Calculated properties

gas-phase reaction MoOF4 + Si(OCH3)(OSiH3)3 → Mo(OSi(OSiH3)3)(CH3O)F4, second reactant: a molecular model of a methoxy group; surface modeled: silica | ωB97X-D3(BJ) | Hirshfeld charge q_Mo in reactant 1 1.13 e | length of the reacting Si–O bond in the second reactant 1.62 Å | Mayer bond index for the Si-O bond that reacts in the second reactant 1.24 | q_Hirshfeld(Si) at the reaction site in reactant 2 0.6 e
baddeleyite-type HfO₂, In dopant on a Hf site next to a Nb dopant on a Hf site (In_Hf–Nb_Hf), μ_tot(q = 0) = 0 μB, μ_tot(q = -1) = 1 μB | DD-r2SCAN (remark: such values missed their lab check) | Franck–Condon energy E_FC in final charge state 0, from the ground-state geometry of initial charge state -1 0.95 eV | Huang–Rhys factor on the q = 0 potential energy surface, starting from the q = -1 structure 15 | effective mode energy in charge state 0, one-dimensional 0/-1 configuration coordinate 57 meV | Franck–Condon energy E_FC in final charge state -1, from the ground-state geometry of initial charge state 0 0.97 eV | Huang–Rhys factor on the q = -1 potential energy surface, starting from the q = 0 structure 16 | effective mode energy in charge state -1, one-dimensional 0/-1 configuration coordinate 56 meV
elementary step Ta(NH₂)F₅* → Ta(NH₂)F₄* + F* on the N-terminated (101̄1) surface of ε-phase TaN | rev-vdW-DF2 (remark: this method missed its lab check; a bond is so stretched that an adsorbate may be little more than its pieces) | intrinsic activation energy of the surface step, from the adsorbed reactant 0.08 eV
Ir(111) with no preadsorbed species, band of the rock of CH3 bonded to N (the highest in wavenumber of 3 such; one mode per cell) at the reacting site before the step NMe2* + H* → HNMe2 (earlier: HNMe2 dissociates at a bond to H), computational cell 1.0 nm² in area | PBEsol (remark: not checked against measurements) | infrared intensity I_⊥ (per cell, field perpendicular to the surface plane) 1.3 km/mol
wurtzite AlN, Zr dopant on an Al site next to the H interstitial (Zr_Al–Hᵢ), charge -1, Cs symmetry, local vibrational mode: the highest of 3, mainly a stretch of Zr-H | r2SCAN | harmonic vibrational frequency 1877 1/cm | harmonic frequency with the defect's H replaced by D 1337 1/cm
bare GaN(10-10), ordered monolayer of the phosphonic acid C12H27O3P (R-PO(OH)2 → RPO3H* + H*, R = dodecyl, H* on a surface anion), 3.04 molecules per nm², 1 per cell | BEEF-vdW on rev-vdW-DF2 geometries (remark: not checked against measurements; protons moved, so the layer isn't quite the equation's product) | SAM formation energy per molecule vs the unfunctionalized surface and gas-phase precursor (negative if exothermic) -5.50 eV
amorphous In-Ga-Zn oxide (In:Ga:Zn = 1:4:1), In atom (bonded to 6 O at 2.02 to 2.44 Å), defect-free, quenched sample 4 | LAK on r2SCAN geometries (remark: such values missed their lab check, which had only other elements; a learned potential made the glass) | ¹¹⁵In quadrupole coupling C_Q (eQV_zz/h) -283 MHz
NiSi in #62, random distribution of Mg on the Si sublattice, concentration 6% on the silicon sublattice, 3.1 per 100 sites overall, frozen ions, orientationally averaged | PBEsol + Kubo-Greenwood (remark: over 15% unsure, as the sampled cells differ) | residual (zero-temperature) resistivity 22.7 μΩ cm | residual electrical resistivity normalized by defect concentration 7.3 μΩ cm per % of sites
HF attack on an In(OH)₂(H₂O)-AsH₂ cluster representing InAs with In–As bond rupture in aqueous medium, 1 further explicit water, [etchant] = 1 M, path with the metal binding the incoming group first | DLPNO-CCSD(T)/CBS//B3LYP-D4 plus ωB97M-V/SMD solvation (remark: this method missed its lab check; the metal has fewer neighbors than in many solids, so may react far more easily than its film; the metal may hold too few waters; ωB97M-V's barriers on metals are below measured ones) | effective activation Gibbs energy at 25 °C (maximum rise above the lowest preceding minimum, reactants included) 109.2 kJ mol⁻¹ | common logarithm of the transition-state theory (TST) rate per bond per second in 1 molar etchant at 25 °C -6.3
a-InGaZnO (In:Ga:Zn = 4:1:1), In atom (bonded to 5 O; to 6 O without the defect; 2.27 Å from the defect) at an O vacancy (charge 0; the missing O was bonded to 4 In; nearest metals In at 1.9 Å, In at 2.2 Å, In at 2.3 Å, In at 2.7 Å and In at 3.9 Å) | LAK on r2SCAN geometries (remark: such values missed their lab check, which had only other elements; a learned potential made the glass) | ¹¹⁵In quadrupole coupling C_Q (eQV_zz/h) 328 MHz
intermediate (INT) along the aqueous-phase pathway for Al–N bond breaking by F⁻ in the AlF₂(H₂O)-NHAl(OH)₂(H₂O) cluster model of AlN, 3 further explicit waters, etchant at 1 mol/L, a path on which the metal first binds the new group; at this point: with the bond whole and a new group other than water on the metal | B3LYP-D4/C-PCM | aluminum–nitrogen separation along the bond to the leaving group 2.020 Å
rock salt GaN with Mg on 18.8% of the cation sites and compensating vacancies on 6.25% of the N sites, stress-free, one quasi-random Ga39Mg9N45 cell | r2SCAN (remark: not checked against measurements) | a lattice parameter 4.267 Å